Calculated properties

At the dielectric-dependent range-separated hybrid r2SCAN level, Mg_Sn in free-standing monolayer 1T-SnSe₂ (remark: a further charge may be stable) shows a favoured charge state q for EF in the middle of the gap of 0.00 e, a highest accessible stable charge state q of 2 e and a most negative thermodynamically stable charge of -2 e.
At the dielectric-dependent range-separated hybrid r2SCAN level, a single Cl atom adsorbed on a suspended 2H-WSe₂ monolayer shows a favoured charge state q for EF in the middle of the gap of -1 e, a highest accessible stable charge state q of 1 e and a most negative thermodynamically stable charge of -1 e.
According to dielectric-dependent range-separated hybrid r2SCAN, a single Br atom adsorbed on a suspended 2H-MoS₂ monolayer has a favoured charge state q for EF in the middle of the gap of 0.00 e, a highest accessible stable charge state q of 1 e and a most negative thermodynamically stable charge of -1 e.
According to rev-vdW-DF2, W atom occupying the B lattice site of a freestanding h-BN single layer has a favoured charge state q for EF in the middle of the gap of 0.00 e.
At the r2SCAN+rVV10 level, Ir_Pt in free-standing monolayer 1T-PtSe₂ shows a favoured charge state q for EF in the middle of the gap of -1 e.
According to rev-vdW-DF2, a single Y atom adsorbed on a suspended 2H-WS₂ monolayer (remark: a further charge may be stable) has a favoured charge state q for EF in the middle of the gap of 1 e.
At the hybrid DFT (HSE06) level, Ta_Mo in free-standing monolayer 2H-MoTe₂ shows a favoured charge state q for EF in the middle of the gap of -1 e, a highest accessible stable charge state q of 0.00 e and a most negative thermodynamically stable charge of -1 e.
According to dielectric-dependent range-separated hybrid r2SCAN, free-standing single layer of 1T-SnS₂ with one adsorbed lithium atom has a favoured charge state q for EF in the middle of the gap of 1 e, a highest accessible stable charge state q of 1 e and a most negative thermodynamically stable charge of -1 e.